Calculated properties

The reaction O-H* + O-Ga(NMe2)2* → (O)2Ga(NMe2)* + HNMe2 (later ligand exchange; following O-H* + Ga(NMe2)3 → O-Ga(NMe2)2* + HNMe2; the grafted Ga is bonded to one O and one OH of the surface) on hydroxylated β-Ga$_2$O$_3$(010) with 5.8 terminal and 5.8 bridging OH/nm² (1.37 nm² cell) was studied in r²SCAN+rVV10 (remark: other bonds change too), where its ZPE correction to the activation barrier, measured from an intermediate equals 0.02 eV and its difference in zero-point energy between the separated products and the reactant state (products minus reactant) equals 0.02 eV. The etch step CHF3(g) → CHF (on 1 N) + 2 F (each on 1 Si), with the surface's Si-N parted, and Si-N and Si-N formed (CHF3 breaking its C-F bond) on clean (0001)-oriented β-Si$_3$N$_4$ surface (1.50 nm² cell) was studied in r²SCAN+rVV10 (remark: the surface is metastable, as it has a lower form), where its zero-point correction to the activation barrier (from the start of the path) equals -0.05 eV, its ZPE correction to the transition-state energy relative to the separated reactants equals -0.03 eV and its ΔE$_{ZPE}$ for forming the product from the separated reactants equals 0.00 eV. The etch step (*Si)2(*SiBr)SiBr + H(g) → (*Si)(*SiBr)SiHBr + *Si• (H• breaking the Si-Si back bond) on Si(100)(2×1)-Br, one Br atop each dimer atom (1.18 nm² cell) was studied in r²SCAN+rVV10 (remark: the saddle may be that of another motion), where its ZPE correction to the activation energy from the adsorbed state equals 0.01 eV and its zero-point energy correction to the transition-state energy, relative to the separated reactants equals 0.04 eV. Within r²SCAN+rVV10, the etch step *AlBr + HBr(g) → *AlBr-Br + H (on 1 N), where Br is shared with Al (HBr splitting its H-Br bond; once the site has reacted with 1 HBr) on pristine AlN(10$\bar{1}$0) (0.93 nm² cell) (remark: the molecule first splits at other atoms) is found to have a zero-point correction to the activation barrier (from an intermediate) of -0.01 eV and a ZPE correction to the transition-state energy relative to the separated reactants of 0.02 eV. The ligand transfer O* + GeF4 → O-GeF3* + F*, which hands F to a top Si atom (originally bonded to 4 O) on amorphous SiO2 with 1.4 free OH per nm² (1.45 nm² cell) was studied in r²SCAN+rVV10 (remark: one patch of a glass that a learned potential made; the saddle covers only a later part of the step; the site is in a strained three-membered ring; the surface is metastable, as it has a lower form), where its ZPE correction to the activation energy from the adsorbed state equals -0.02 eV and its zero-point energy correction to the transition-state energy, relative to the separated reactants equals 0.03 eV. Within r²SCAN+rVV10, the reaction AlCH3(g) + NH2* → NH(AlH(CH3))* (insertion in a surface bond) at a surface In atom on otherwise H-covered InN(0001) (H on three top atoms in four, a neighbouring In bears H, 1.30 nm² cell) (remark: its electronic state is in doubt; the path was followed in a higher electronic state; the surface has already gained unpaired spins; the surface rearranged as it relaxed) is found to have a ZPE correction to the activation barrier, relative to the adsorbed state of -0.22 eV and a zero-point vibrational energy (ZPVE) correction to the adsorption energy of the reactant before it reacts of 0.14 eV. Within r²SCAN+rVV10, the etch step (*Ge)(*Si)(*SiH)GeH + HF(g) → (*Si)(*SiH)GeHF + *GeH (HF breaking the Ge-Ge back bond) on Si$_{0.5}$Ge$_{0.5}$(100)-2×1 with one H saturating the dangling bond of each dimer atom (at the Ge that starts bonded to H at 1.54, Si at 2.40, Si at 2.46 and Ge at 2.44 Å, whose 2.44 Å bond breaks, 1.22 nm² cell) (remark: one random arrangement of the alloy) is found to have a zero-point energy correction to the barrier relative to the adsorbed reactant of -0.10 eV, a ZPE correction to the transition-state energy relative to the separated reactants of -0.06 eV, a zero-point vibrational energy (ZPVE) correction to the pre-reaction adsorption energy of 0.04 eV and a ΔE$_{ZPE}$ for forming the product from the separated reactants of 0.01 eV. The reaction PH2C(CH3)3(g) → PHC(CH3)3* + H* (dissociative adsorption) at two atoms of one trimer (bare As and bare As) on clean InAs(111)B-2×2 (1.92 nm² cell) was studied in r²SCAN+rVV10, where its ZPE correction to the activation barrier, relative to the adsorbed state equals -0.04 eV, its zero-point energy correction to the transition-state energy relative to the separated reactants equals -0.03 eV, its zero-point vibrational energy (ZPVE) correction to the adsorption energy of the reactant before it reacts equals 0.01 eV and its difference in zero-point energy between the product and the separated reactants (product minus reactants) equals -0.02 eV. Within r²SCAN+rVV10, the ligand transfer F* + SOCl2 → Cl* + SOFCl, which hands Cl to a top Zn atom (originally bonded to 5 F) on (110) facet of ZnF$_2$ (1.65 nm² cell) is found to have a ZPE correction to the activation energy from the adsorbed state of -0.03 eV, a zero-point energy correction to the transition-state energy, relative to the separated reactants of 0.00 eV, a ΔZPE_ads (before reaction) of 0.03 eV and a ZPE correction to the reaction energy (separated reactants → separated products) of 0.00 eV. The etch step SOCl2(g) → Cl (on 1 Mg) + SOCl (on 2 Mg and 1 O), with the surface's Mg-O parted (SOCl2 breaking its S-Cl bond) on pristine MgO(100) (1.41 nm² cell) was studied in r²SCAN+rVV10, where its zero-point energy correction to the barrier relative to the adsorbed reactant equals -0.01 eV, its ZPE correction to the transition-state energy relative to the separated reactants equals 0.01 eV, its zero-point vibrational energy (ZPVE) correction to the pre-reaction adsorption energy equals 0.02 eV and its ΔE$_{ZPE}$ for forming the product from the separated reactants equals 0.03 eV. Within r²SCAN+rVV10, the ligand transfer F* + HI → I* + HF, which hands I to a top Ga atom (originally bonded to 5 F) on GaF3(01-12) at its fivefold site (2.01 nm² cell) (remark: the saddle may be that of another motion) is found to have a ZPE correction to the activation energy from the adsorbed state of 0.06 eV and a zero-point energy correction to the transition-state energy, relative to the separated reactants of 0.11 eV. Within r²SCAN+rVV10, the ligand transfer O* + WOF4 → O-WOF3* + F*, which hands F to a top Hf atom (originally bonded to 6 O) on clean ($\bar{1}$11)-oriented slab of monoclinic HfO$_2$ (1.31 nm² cell) (remark: the saddle covers only part of the step; the saddle may be that of another motion) is found to have a ZPE correction to the activation energy from the adsorbed state of 0.01 eV and a zero-point energy correction to the transition-state energy, relative to the separated reactants of 0.04 eV. Within r²SCAN+rVV10, the reaction SiH3* → SiH2* + H* (decomposition of an adsorbed fragment; the group's H moves to a surface Si atom that is three or more bonds from its site) at the two atoms of one dimer (Si-SiH3 and Si-H) on otherwise bare Si(001)-2×1 with one C atom in the nearest like top site that isn't bonded to the site (2.36 nm² cell) (remark: a bare dimer is flat rather than buckled in some state; a structure isn't fully relaxed; its electronic state is in doubt) is found to have a zero-point energy difference between transition state and initial state of -0.11 eV. Within r²SCAN+rVV10, the etch step (*Ge)SiH2Cl + HF(g) + H2O(g) → *GeH + H2O(g) + SiH2ClF(g) (HF breaking the last Si-Ge back bond, with H2O as the proton's relay) on hydrogen-terminated germanium (111) with one Ge-H bond per top-layer atom (1.25 nm² cell) is found to have a zero-point energy correction to the barrier relative to the adsorbed reactant of 0.03 eV, a ZPE correction to the transition-state energy relative to the separated reactants of 0.18 eV, a zero-point contribution to the pre-reaction co-adsorption energy of the two molecules of 0.15 eV and a ZPE correction to the reaction energy (separated reactants → separated products) of 0.02 eV. The reaction InMe3 → InMe2* + Me* (dissociative adsorption) on Ru(0001)-(2×2)-O surface (0.25 ML, hcp sites) (1.01 nm² cell) was studied in r²SCAN+rVV10 (remark: the saddle covers only a later part of the step; the saddle may be that of another motion), where its zero-point vibrational correction to E$_a$, from the start of the path equals 0.01 eV and its zero-point energy correction to the transition-state energy relative to the separated reactants equals 0.03 eV. Within r²SCAN+rVV10, the reaction Ga(C2H5)3(g) → Ga(C2H5)2* + C2H5* (dissociative adsorption; Ga(C2H5)2 goes to the Sb atom and C2H5 to the Al atom) at two bonded surface atoms (bare Al and bare Sb) on clean (110) face of AlSb (1.61 nm² cell) is found to have a ZPE correction to the activation barrier, relative to the adsorbed state of -0.02 eV, a zero-point energy correction to the transition-state energy relative to the separated reactants of 0.02 eV, a zero-point vibrational energy (ZPVE) correction to the adsorption energy of the reactant before it reacts of 0.04 eV and a difference in zero-point energy between the product and the separated reactants (product minus reactants) of 0.00 eV. Within r²SCAN+rVV10, the reaction WCl4* → WCl3* + Cl* (further dissociation; following WCl5 → WCl4* + Cl*; the grafted W is bonded to three Pt of the surface) on clean platinum (111) surface (1.07 nm² cell) (remark: its electronic state is in doubt) is found to have a zero-point energy difference between transition state and initial state of -0.01 eV and a ZPE(final state) − ZPE(initial state) of 0.00 eV. The reaction W(CO)6 → W(CO)5* + CO* (dissociative adsorption) on clean aluminum (111) surface (1.10 nm² cell) was studied in r²SCAN+rVV10, where its ZPE correction to the activation barrier, relative to the adsorbed state equals -0.04 eV, its zero-point energy correction to the transition-state energy relative to the separated reactants equals -0.03 eV, its zero-point vibrational energy (ZPVE) correction to the adsorption energy of the reactant before it reacts equals 0.00 eV and its difference in zero-point energy between the product and the separated reactants (product minus reactants) equals -0.03 eV. The reaction ZrCl4 → ZrCl3* + Cl* (dissociative adsorption) on bare anatase TiO2(101) (1.16 nm² cell) was studied in r²SCAN+rVV10, where its ZPE correction to the activation energy relative to the adsorbed state equals -0.03 eV, its zero-point energy correction to the transition-state energy relative to the separated reactants equals 0.01 eV, its ΔZPE of adsorption prior to reaction equals 0.05 eV and its ZPE(product) − ZPE(separated reactants) equals 0.02 eV. The etch step (*N)(*O)2Si(NH2) + HF(g) + HF(g) → (*O)2SiF(NH2) + *NH + HF(g) (HF breaking the Si-N back bond, with a second HF as the proton's relay) on amorphous Si$_2$N$_2$O terminated with 1.7 NH$_2$, 3.4 OH and 3.4 NH groups per nm² (at the Si that starts bonded to O at 1.63, O at 1.64, N at 1.71 and N at 1.72 Å, whose 1.72 Å bond breaks, 1.18 nm² cell) was studied in r²SCAN+rVV10 (remark: one patch of a glass that a learned potential made; one site of one small amorphous model; the saddle covers only part of the step; the surface is metastable, as it has a lower form), where its zero-point energy correction to the barrier relative to the adsorbed reactant equals -0.04 eV and its ZPE correction to the transition-state energy relative to the separated reactants equals 0.12 eV. Within r²SCAN+rVV10, the reaction PH3(g) + Cl* → PH2* + HCl(g) (exchange with a surface group; the molecule's H atom bonds to the surface group's Cl atom, and the rest of the molecule stays on the surface) at a surface In atom on otherwise clean InSb(110) surface (a neighbouring Sb bears H, 1.80 nm² cell) (remark: the saddle may be that of another motion) is found to have a ZPE correction to the activation barrier, relative to the adsorbed state of -0.08 eV and a zero-point energy correction to the transition-state energy relative to the separated reactants of -0.01 eV. Within r²SCAN+rVV10, the ligand transfer Cl* + HCOOH → HCOO* + HCl, which hands HCOO to a top Ga atom (originally bonded to 3 N and 2 Cl) on GaN(0001) with Cl:Ga(top) = 3:4 (1.05 nm² cell) (remark: the polar slab has an unscreened field) is found to have a ZPE correction to the activation energy from the adsorbed state of -0.17 eV, a zero-point energy correction to the transition-state energy, relative to the separated reactants of -0.06 eV and a ΔZPE_ads (before reaction) of 0.1 eV. Within r²SCAN+rVV10, the reaction O-H* + O-AlEt2* → (O)2AlEt* + C2H6 (later ligand exchange; following O-H* + AlEt3 → O-AlEt2* + C2H6; the grafted Al is bonded to one O and one OH of the surface) on amorphous Ta2O5 with 4.7 OH per nm² (1.27 nm² cell) (remark: one patch of a glass that a learned potential made) is found to have a zero-point energy difference between transition state and initial state of -0.10 eV and a difference in zero-point energy between the separated products and the reactant state (products minus reactant) of 0.00 eV. The reaction O-H* + TaCl5 → O-TaCl4* + HCl (first ligand exchange) on hydroxyl-covered (0001) face of hexagonal La$_2$O$_3$ with an areal density of 10.0 OH nm⁻² (1.20 nm² cell) was studied in r²SCAN+rVV10 (remark: other bonds change too; the saddle covers only a later part of the step; the saddle may be that of another motion), where its ZPE correction to the activation barrier, relative to the adsorbed state equals -0.09 eV.